compound & space group & case & observed & functional & remark & result \\
\hline
Mo$_{3}$Na$_{2}$Te$_{3}$O$_{16}$ & C2 & - & - & r2SCAN meta-GGA & - & density ρ 4.78 g cm⁻³; formation energy ΔE$_{cp}$ relative to the most competing phases 8 meV per atom; energy of cohesion 4.72 eV atom⁻¹ \\
Al$_{15}$InSi$_{8}$Se$_{8}$ & C2 & - & - & r2SCANh & - & calculated band gap with SOC 1.90 eV; density ρ 3.02 g cm⁻³; formation energy ΔE$_{cp}$ relative to the most competing phases 76 meV per atom \\
V$_{5}$Si$_{4}$ & Pnma & - & - & r2SCAN meta-GGA & - & ΔH$_{f}$ -0.51 eV atom⁻¹ \\
Ga$_{2}$Sm$_{2}$Se & R$\bar{3}$m & - & - & r2SCAN meta-GGA & - & density ρ 7.34 g cm⁻³; formation energy ΔE$_{cp}$ relative to the most competing phases -55 meV per atom; N(E$_{F}$) 0.23 per eV per atom \\
ordered Sc$_{2}$Te$_{2.5}$S$_{0.5}$(100) & C2/m & - & - & r2SCAN+rVV10 & - & surface energy 0.37 J m⁻² \\
Zr$_{5}$K$_{4}$O$_{12}$(10$\bar{1}$2) & P$\bar{3}$m1 & - & - & r2SCAN meta-GGA & - & surface energy 1.01 J m⁻² \\
titanium (Ti) & Fm$\bar{3}$m & (100)-oriented surface & Ti (hcp, P63/mmc): work function 4.33 eV & r2SCAN meta-GGA & - & WF 4.01 eV \\
AZTS (Ag$_{2}$ZnSnS$_{4}$) & I$\bar{4}$ & - & - & r2SCAN meta-GGA & - & calculated minimum vertical gap between the valence and conduction bands 0.96 eV \\
CrY$_{2}$SbO$_{7}$ & Imma & - & - & HSE06 (on a learned potential's structures, which DFT didn't relax again where its forces were small, with any size correction from that potential's own relaxations, and in HSE06's lattice) & - & HSE06 migration barrier of interstitial Cu along the lowest-energy path 2.005 eV \\
Al$_{3}$Cu$_{7}$La$_{2}$ & P2/m & - & - & r2SCAN, from the Fermi surface & - & ⟨ω$_{p}$⟩ 4.36 eV \\
AgScSe2 & P-3m1 & (10-13) surface & - & r2SCAN meta-GGA & perhaps lowered by a distortion & surface energy 0.48 J m⁻² \\
Zr$_{5}$Y$_{3}$N$_{8}$ & R$\bar{3}$m & - & - & r2SCAN meta-GGA & - & density ρ 6.74 g cm⁻³; formation energy ΔE$_{cp}$ relative to the most competing phases 15 meV per atom; energy of cohesion 6.90 eV atom⁻¹; N(E$_{F}$) 0.23 per eV per atom \\
CdLiGe(10$\bar{2}$) & P2$_{1}$/c & - & - & r2SCAN meta-GGA & - & WF 3.51 eV \\
HgY$_{7}$S$_{5}$ & Cmcm & - & - & r2SCAN+rVV10 & - & density ρ 5.51 g cm⁻³; formation energy ΔE$_{cp}$ relative to the most competing phases 5 meV per atom; energy of cohesion 5.49 eV atom⁻¹; N(E$_{F}$) 0.54 per eV per atom \\
SnCu$_{2}$SeS$_{2}$ & Cc & - & - & HSE06 hybrid DFT & - & cell volume per atom 21.4 Å3/atom \\
Al$_{3}$W$_{2}$Ge(100) & C2 & - & - & r2SCAN meta-GGA & - & WF 4.59 eV \\
HfZrIr & Fmmm & (311) surface & - & r2SCAN meta-GGA & - & WF 4.03 eV \\
TaIrTe4 & Pmn21 & (001) surface & - & r2SCAN+rVV10 & - & surface energy 0.19 J m⁻² \\
K$_{3}$BS$_{3}$ & P2$_{1}$/c & - & - & r2SCAN+rVV10 & - & net spin moment 0.00 μB per atom \\
AlSr$_{3}$As$_{3}$ & Cmce & neutral Al vacancy defect & - & r2SCAN meta-GGA & - & vacancy-induced Δμ$_{tot}$ 0.00 μB \\
strontium metagermanate (SrGeO$_{3}$) & Pm$\bar{3}$m & O vacancy defect & - & the study of a defect (r2SCAN, against HSE06's band edges) & - & energy of formation of the defect with the Fermi energy at the gap centre, in the growth limit that favours it -1.57 eV \\
Li$_{2}$GeVO$_{5}$ & P4/nmm & - & - & r2SCAN+rVV10 & - & net spin moment 0.00 μB per atom \\
Cs2CaI4 & I4/mmm & - & - & r2SCAN meta-GGA & - & ΔH$_{f}$ -1.83 eV atom⁻¹ \\
MnBe2Si & R3m & (10-11) surface & - & GGA-PBEsol & - & surface energy 1.75 J m⁻² \\